| crystal | symmetry | case | functional | remark | result |
|---|---|---|---|---|---|
| Sc16Pt7Ge8 | Pm | interstitial H | r2SCAN | - | H–host binding energy for a single guest atom 1.05 eV; relaxation volume of one H interstitial 1.3 Å³; ΔM_tot of the cell on adding one H atom -1.62 μB |
| Pt4Ga3Ge4 | P63mc, No. 186 | interstitial H atom | LDA | - | H–host binding energy for a single guest atom -0.43 eV; relaxation volume of one H interstitial 8.0 Å³; ΔM_tot of the cell on adding one H atom 0.00 μB |
| Tc9Al10Ge8 | I4mm, No. 107 | interstitial H atom | r2SCAN | - | H–host binding energy for a single guest atom 0.02 eV; relaxation volume of one H interstitial 2.9 Å³; ΔM_tot of the cell on adding one H atom 0.00 μB |
| Mn6Co5Ga | Cmmm, No. 65 | interstitial H atom | r2SCAN | - | H–host binding energy for a single guest atom 0.16 eV; relaxation volume of one H interstitial 4.4 Å³ |
| YScMg14 | F-43m | interstitial H | r2SCAN | - | H–host binding energy for a single guest atom 1.13 eV; relaxation volume of one H interstitial 0.8 Å³; ΔM_tot of the cell on adding one H atom -0.09 μB |
| Ti6Nb2C7 | P4332, No. 212 | interstitial H atom | r2SCAN | - | H–host binding energy for a single guest atom 0.85 eV; relaxation volume of one H interstitial -0.2 Å³; ΔM_tot of the cell on adding one H atom 0.00 μB |
| SrLaInSiO6 | R3, No. 146 | interstitial H atom | r2SCAN | - | H–host binding energy for a single guest atom -2.99 eV; relaxation volume of one H interstitial 16.0 Å³; ΔM_tot of the cell on adding one H atom 1 μB |
| BeAl2GeAs4 | I-4 | interstitial H | r²SCAN+rVV10 | - | H–host binding energy for a single guest atom -1.66 eV; relaxation volume of one H interstitial 11.1 Å³; ΔM_tot of the cell on adding one H atom 0.00 μB |
| Ti2MoB4C | R-3m | interstitial H | r2SCAN | in a cell of 48 atoms | H–host binding energy for a single guest atom -1.60 eV; relaxation volume of one H interstitial 2.1 Å³ |
| Zr3N4 | C2/m, No. 12 | interstitial H atom | r2SCAN | may include the filling of a band | H–host binding energy for a single guest atom -0.08 eV |
| Au2InAl2Sn | P-4m2 | interstitial H | r2SCAN | - | H–host binding energy for a single guest atom -1.09 eV; relaxation volume of one H interstitial 8.5 Å³; ΔM_tot of the cell on adding one H atom 0.00 μB |
| orthorhombic CaHfO3 | Pnma | interstitial H | r2SCAN | - | H–host binding energy for a single guest atom -2.93 eV; relaxation volume of one H interstitial 2.9 Å³; ΔM_tot of the cell on adding one H atom 1 μB |
| Ta7MoN8 | Imm2, No. 44 | interstitial H atom | r2SCAN | - | H–host binding energy for a single guest atom -1.44 eV; relaxation volume of one H interstitial 2.8 Å³; ΔM_tot of the cell on adding one H atom 0.00 μB |
| NaCl-type ScBi | - | interstitial H atom | r²SCAN+rVV10 | - | H–host binding energy for a single guest atom -0.90 eV; relaxation volume of one H interstitial 1.3 Å³; ΔM_tot of the cell on adding one H atom 0.00 μB |
| Li7Zr16N24 | Pmmm | interstitial H | r2SCAN | - | H–host binding energy for a single guest atom 1.60 eV; relaxation volume of one H interstitial 2.1 Å³; ΔM_tot of the cell on adding one H atom 0.00 μB |
| W5N8 | P63/mmc, No. 194 | interstitial H atom | r2SCAN | - | H–host binding energy for a single guest atom 2.12 eV; relaxation volume of one H interstitial 1.3 Å³; ΔM_tot of the cell on adding one H atom 0.00 μB |